Simulation summary

crystal & functional & remark & ΔE$_{rxn}$ (species adsorbed separately) [eV] \\
\hline
elementary step cyclo[CH(CH$_{2}$CH$_{3}$)CH$_{2}$CH$_{2}$CH$_{2}$CH$_{2}$]* → cyclo[C(CH$_{2}$CH$_{3}$)CH$_{2}$CH$_{2}$CH$_{2}$CH$_{2}$]* + H* on the Rh(211) surface & rev-vdW-DF2 & not checked against measurements & -0.24 \\
the reaction CH3CCHC* → CH2CCHC* + H* on Co/Si-terminated CoSi2(110) & RPBE//rev-vdW-DF2 & not checked against measurements & 0.37 \\